Simulation summary

* gaseous CuC10H21N2 in the saturated vapor over solid Cu2(C10H21N2)2 (C10H21N2 has SMILES CCC(C)N=C(C)[N-]C(C)CC), molecular crystal, space group C2/c, 2 formula units per primitive cell, an ordered model of a disordered crystal: rev-vdW-DF2 (remark: this method missed its lab check on differences between like compounds; melting and decomposition are ignored; this method overstates metal-organics' vapor pressures, on average over tenfold; the crystal's structure is less sure, from a coarse mesh; a very soft mode may overstate the entropy and pressure; this functional's sublimation energies depend on the pseudopotentials) molar fraction at a saturation vapour pressure of 1 Torr 3e-17
* gaseous Ga2(C6H14NO)2(Me)4 in the saturated vapor over solid Ga2(C6H14NO)2(Me)4 (C6H14NO has SMILES CC(C)N([O-])C(C)C), molecular crystal, space group P-1, 1 formula unit per primitive cell, hypothetical packing copied from the Al analogue: PBE0-D4//rev-vdW-DF2 (remark: the same calculation in rev-vdW-DF2 missed its lab check on differences between like compounds; melting and decomposition are ignored; this method overstates metal-organics' vapor pressures, on average over tenfold) molar fraction at a saturation vapour pressure of 1 Torr 1
* gaseous PtCCl2O in the saturated vapor over solid Pt2(CO)2Cl4, molecular solid, P42/m, 2 f.u. per primitive cell: PBE0-D4//rev-vdW-DF2 (remark: the same calculation in rev-vdW-DF2 missed its lab check on differences between like compounds; melting and decomposition are ignored; this method overstates metal-organics' vapor pressures, on average over tenfold) molar fraction at a saturation vapour pressure of 1 Torr 1.5e-16
* gaseous InC13H27O2 in the saturated vapor over solid In2(C5H9O2)2(C4H9)4 (C5H9O2 has SMILES [O-]CC1CCCO1, C4H9 has SMILES [CH2-]C(C)C), P1̄ molecular crystal, 1 f.u. per primitive unit cell, hypothetical packing using the Al analogue as template: rev-vdW-DF2 (remark: this method missed its lab check on differences between like compounds; melting and decomposition are ignored; this method overstates metal-organics' vapor pressures, on average over tenfold; this functional's sublimation energies depend on the pseudopotentials) molar fraction at a saturation vapour pressure of 1 Torr 0.027